First-principles data

According to r²SCAN, RbAu(IO3)4 (C2) has a formation energy of -0.46 eV per atom.
At the r²SCAN level, Ba3Bi2ZnO9 (P-3m1) shows a formation energy of -1.98 eV per atom.
At the r²SCAN level, cesium nitrite (CsNO$_2$) (P3$_1$21, no. 152) shows a formation energy of -0.99 eV per atom. Experiment gives CsNO2 (Pm-3m) a formation enthalpy of -85 kcal/mol (298 K).
At the r2SCAN+U level, CrO$_{11}$P$_4$ (P2$_1$/c, no. 14) shows a formation energy of -2.30 eV per atom.
At the r2SCAN+rVV10 level, Ag$_2$HgSiTe$_4$ (I$\bar{4}$2m, no. 121) shows a formation energy of -0.10 eV per atom.
At the r2SCAN+rVV10 level, Cl$_5$Cs$_3$I$_2$Sn$_2$ (I4/mmm, no. 139) shows a formation energy of -1.64 eV per atom.
At the r²SCAN level, AsPd$_2$Sc$_5$ (I4/mcm, no. 140) shows a formation energy of -0.84 eV per atom.
At the r²SCAN level, GaLuO$_6$Zn$_3$ (R3m, no. 160) shows a formation energy of -2.23 eV per atom.
At the r2SCAN+rVV10 level, ClI$_5$In$_6$ (C2/m, no. 12) shows a formation energy of -0.54 eV per atom.
At the r²SCAN level, Mg$_2$O$_8$PaPu (Cmmm, no. 65) shows a formation energy of -2.97 eV per atom.
According to r2SCAN+U, Cs$_2$O$_{12}$Re$_3$U (R$\bar{3}$m, no. 166) has a formation energy of -2.25 eV per atom.
At the r²SCAN level, Ca$_4$Rh$_2$Sr (Ima2, no. 46) shows a formation energy of -0.22 eV per atom.
According to r²SCAN, BaEu2Ti2O7 (I4/mmm) has a formation energy of -3.39 eV per atom.
According to r²SCAN, Rh2TaGe (I4/mmm) has a formation energy of -0.55 eV per atom.
According to r²SCAN, Ag4In (I4/m) has a formation energy of -0.04 eV per atom.
According to r²SCAN, AuRh$_2$Ti$_2$ (P4/mbm, no. 127) has a formation energy of -0.68 eV per atom.